## bare TiN(100), N atom (in C2H6N; bonded to 2 C, and to 2 Ti of the surface) of the adsorbed product of the step Hf(NMe2)3* → Hf(NMe2)2* + NMe2* (earlier: Hf(NMe2)4 dissociates at its bond to NMe2), coverage 0.86 per nm²
PBEsol ΔSCF on r²SCAN+rVV10 geometries results
remark: its lab check passed, but had no case like this; the program warned about the relaxation's electronic state; the product may have lower forms
EB(N 1s) (EF = 0, calibrated to one experimental line): 397.97 eV
ΔEB(N 1s) relative to the substrate line: 0.53 eV

## hydroxylated m-ZrO2(-111) at a bridging OH coverage of 4.5 nm⁻², N atom (bonded to 2 C and Zr, and to Zr of the surface; one of 2 alike) of intact adsorbed Zr(NEtMe)4, adsorbate coverage of 0.75 per nm²
r²SCAN ΔSCF on r²SCAN+rVV10 geometries results
remark: its lab check passed, but had no case like this; a bond of the surface opens
N 1s BE (vs. E_vac of the adsorbate-free surface, one-point calibration to experiment): 402.19 eV

## β-Si3N4(0001) surface with 6.0 NH2 and 6.0 NH groups per nm², N atom (in H8NSi3; bonded to 3 Si) of the adsorbed product of the step N-H* + SiH3(NSi2H6) → N-SiH2(NSi2H6)* + H2, adsorbate coverage of 0.67 per nm²
HSE06 ΔSCF on r²SCAN+rVV10 geometries results
remark: its lab check passed, but had no case like this; the product may have lower forms
N 1s BE (vs. E_vac of the adsorbate-free surface, one-point calibration to experiment): 402.27 eV
ΔEB(N 1s) relative to the substrate line: 1.83 eV

## amorphous Al2O3 bearing 7.2 OH groups per square nanometer, N atom (bonded to 2 C and Zr; one of 3 alike) of intact adsorbed Zr(NEtMe)4, adsorbate coverage of 0.45 per nm²
HSE06 ΔSCF on r²SCAN+rVV10 geometries results
remark: its lab check passed, but had no case like this; one small patch, and a learned potential made the glass; the surface is metastable, as it has a lower form; at best metastable, as a reacted form is lower; a bond of the surface opens
N 1s BE (vs. E_vac of the adsorbate-free surface, one-point calibration to experiment): 402.96 eV

## bare Rh(111), N atom (bonded to 3 C and Al) of intact adsorbed AlH3(NMe3), coverage 1.01 per nm²
RPBE ΔSCF on r²SCAN+rVV10 geometries results
remark: its lab check passed, but had no case like this; partly dissociated, with a bond stretched by over 18%; the hole is probably overscreened in this small cell
EB(N 1s) (EF = 0, calibrated to one experimental line): 402.21 eV

## a-SiO2 between two Mo(110) contacts (1.8 extra O/nm²), added N atom (bonded to 1 Si at 1.74 Å and 3 Mo at 2.14 Å; 1.5 Å outside the electrode's outer plane) at N on O's site (1.5 Å outside the electrode's outer plane) in a stack
r²SCAN ΔSCF results
remark: atoms' shifts narrowly missed their lab check; one small model of the interface; the stack has a lower, rebuilt form; the oxide's binding energies are probably too high
N 1s core-electron binding energy (CEBE) from the Fermi level, with one-line calibration to experiment: 397.03 eV

## hydroxylated monoclinic HfO2(001), with 7.6 bridging OH per nm², N atom (bonded to 2 H and C, and to Hf of the surface; donating an H bond to O) of intact adsorbed aniline, coverage 0.95 per nm²
PBEsol ΔSCF on r²SCAN+rVV10 geometries results
remark: its lab check passed, but had no case like this
N 1s BE (vs. E_vac of the adsorbate-free surface, one-point calibration to experiment): 404.91 eV

## amorphous SiO2 bearing 4.1 OH groups per square nanometer, N atom (in C6H18N3Sn; bonded to 2 C and Sn; one of 3 alike) of the adsorbed product of the step O-H* + Sn(NMe2)4 → O-Sn(NMe2)3* + HNMe2, adsorbate coverage of 0.69 per nm²
r²SCAN ΔSCF on r²SCAN+rVV10 geometries results
remark: its lab check passed, but had no case like this; one small patch, and a learned potential made the glass; the surface is metastable, as it has a lower form; the product may have lower forms
N 1s BE (vs. E_vac of the adsorbate-free surface, one-point calibration to experiment): 404.00 eV